Simulation summary

monoclinic CdTeI in #12
functional: HSE
calculated VBM–CBM gap: 1.8 eV

cubic Pb₂Lu₂O₇ in #227
functional: r²SCAN
calculated VBM–CBM gap: 1.4 eV